Calculated properties

DFT (PBEsol) run on tetragonal Ba2ZrTiO6 (space group P4/mmm), +2% biaxial strain in the (110) plane finished: m_e* = 0.63 m0
DFT (PBEsol) run on monoclinic In5N2P3 (space group Cm), -1% biaxial strain in the (11-20) plane finished: density of states within about 0.2 eV of the Fermi energy = 0.090 states/eV per atom, strain energy = 1.893 meV per atom, mean in-plane stress (negative in compression) = -1.478 GPa
MACE-MPA-0 (machine-learned potential) run on trigonal HfVAlC (space group P3m1), P3m1 order with 50% unlike pairs finished: atomic volume = 14.4 Å3/atom
DFT (PBE) run on B2 NiAl (space group Pm-3m) finished: density of states within about 0.2 eV of the Fermi energy = 0.426 states/eV per atom
PET-MAD-S 1.6 (machine-learned potential) run on cubic SnO2 (space group Fd-3m) finished: bulk modulus = 93 GPa [measured: SnO2 (P42/mnm): bulk modulus = 212.3 GPa (adiabatic)]
PET-OMat-S+D3(BJ) (machine-learned potential) run on NaAgSe (space group Pnma), at 8 GPa finished: atomic volume = 18.1 Å3/atom
DFT (PBEsol) run on rhombohedral Co3Cu3Sn2 (space group R-3m) finished: magnetic moment per atom = 0.39 μ_B/atom
PBE+D3(BJ) run on BiTaS2Se2 (space group Cm), +1.5% uniaxial strain along [010] finished: a = 12.21 Å, lattice parameter b = 3.643 Å, unit-cell parameter c = 6.604 Å, density = 6.999 g/cm³, mean nearest-neighbour (NN) spacing = 2.543 Å, shortest bond length from S to its first coordination sphere = 2.315 Å